Simulation summary

formula, space group, method, remark, result
ordered SrBr0.5Cl1.5, "P-4m2, no. 115", DFT-PBEsol, -, "hole effective mass (harmonic mean over directions) 0.999 m_e; isotropic shear modulus μ (Hill approximation) 12.61 GPa; modulus of elasticity (Hill average) 33.91 GPa; largest normal-mode wavenumber at the simulation cell's Brillouin-zone center 188.3 1/cm; E_mix (ref. SrCl2 and SrBr2, both Fm-3m) 11.42 meV atom⁻¹; Poisson's ratio (Hill) 0.344"
In4P3As, P3m1, MS0, -, hole effective mass (harmonic mean over directions) 0.146 m_e
Y3BiSe6, "Pm, no. 6", r2SCAN+D3(BJ), doubtful, hole effective mass (harmonic mean over directions) 1.078 m_e
InPdTiLi, "F-43m, no. 216", DFT-r2SCAN, -, hole effective mass (harmonic mean over directions) 0.942 m_e
AuKCsP, "P21/m, no. 11", r2SCAN+D3(BJ)-ATM, doubtful, hole effective mass (harmonic mean over directions) 2.802 m_e
PbCaSr2Te4, "P2/m, no. 10", BEEF-vdW, doubtful, hole effective mass (harmonic mean over directions) 0.749 m_e
MgSrNH, "R3m, no. 160", DFT-PBEsol, doubtful, hole effective mass (harmonic mean over directions) 1.756 m_e
Zn3Mg2S2Te3, "Imm2, no. 44", r2SCAN+D3(BJ)-ATM, -, hole effective mass (harmonic mean over directions) 0.468 m_e
Cu2B2STe3, "C2, no. 5", WC, -, hole effective mass (harmonic mean over directions) 0.217 m_e
GaAsSSe3, "P1, no. 1", DFT-r2SCAN, doubtful, hole effective mass (harmonic mean over directions) 0.824 m_e
AuGdF6, "R-3, no. 148", DFT-HSE06, doubtful, hole effective mass (harmonic mean over directions) 1.344 m_e
LuBa2O3F, "P4/nmm, no. 129", r2SCAN+D3(BJ)-ATM, -, hole effective mass (harmonic mean over directions) 1.469 m_e
Al3Ag2CuS6, "C2, no. 5", r2SCAN+D3(BJ)-ATM, -, hole effective mass (harmonic mean over directions) 0.767 m_e
Mg6ZnO7, R-3m, DFT-r2SCAN, -, hole effective mass (harmonic mean over directions) 1.647 m_e
MgGaAlSeSTe2, P1, DFT-PBEsol, -, "hole effective mass (harmonic mean over directions) 0.794 m_e; isotropic shear modulus μ (Hill approximation) 16.76 GPa; modulus of elasticity (Hill average) 42.85 GPa; largest normal-mode wavenumber at the simulation cell's Brillouin-zone center 398.8 1/cm; E_mix (ref. MgGaAlSe2Te2 and MgGaAlS2Te2, both P1) 0.655 meV atom⁻¹; Poisson's ratio (Hill) 0.278"
AlBi2Ca2BO8, "Cm, no. 8", r2SCAN+D3(BJ), doubtful, hole effective mass (harmonic mean over directions) 2.950 m_e
ordered Ba0.75Ca0.25Se, "Cmmm, no. 65", DFT-PBEsol, -, hole effective mass (harmonic mean over directions) 0.431 m_e; isotropic shear modulus μ (Hill approximation) 24.21 GPa; modulus of elasticity (Hill average) 61.00 GPa; Poisson's ratio (Hill) 0.260; longitudinal acoustic velocity (polycrystalline average) 3.912 km/s; transverse acoustic velocity vT in polycrystalline form 2.228 km/s
In2RbCsBr6, "Cm, no. 8", MS0, doubtful, hole effective mass (harmonic mean over directions) 1.904 m_e
AlInMgO4, "R3m, no. 160", r2SCAN+rVV10, -, hole effective mass (harmonic mean over directions) 2.541 m_e
GaY4As5, "Imm2, no. 44", DFT-r2SCAN, doubtful, hole effective mass (harmonic mean over directions) 1.006 m_e
SrH2PbO2Br2, "Cm, no. 8", HSE03, -, hole effective mass (harmonic mean over directions) 1.410 m_e; isotropic shear modulus μ (Hill approximation) 10.82 GPa; modulus of elasticity (Hill average) 28.48 GPa; Poisson's ratio (Hill) 0.316; longitudinal acoustic velocity (polycrystalline average) 2.814 km/s; transverse acoustic velocity vT in polycrystalline form 1.460 km/s
TiBaN2, "P4/nmm, no. 129", DFT (LDA), doubtful, hole effective mass (harmonic mean over directions) 0.806 m_e
Mg5Zn2O7, I4/mmm, AM05, -, hole effective mass (harmonic mean over directions) 0.831 m_e
TaCu3S3Te, "R3m, no. 160", DFT-PBEsol, -, hole effective mass (harmonic mean over directions) 0.570 m_e; isotropic shear modulus μ (Hill approximation) 28.50 GPa; modulus of elasticity (Hill average) 70.61 GPa; elastic tensor component C11 77.69 GPa; elastic tensor component C12 22.40 GPa